Simulation summary

According to the relaxation of a second structure type (r2SCAN), SrBr₂ in #136 has a shift in the uncorrected DFT energy gap on conversion to the CaF₂-type polymorph of -0.27 eV and a ΔV/V₀ (original structure → fluorite) of -13.9 %.
At the the relaxation of a second structure type (r2SCAN) level, rutile-type MnF₂ shows a shift in the uncorrected DFT energy gap on conversion to the CaF₂-type polymorph of 0.46 eV and a ΔV/V₀ (original structure → fluorite) of -12.1 %.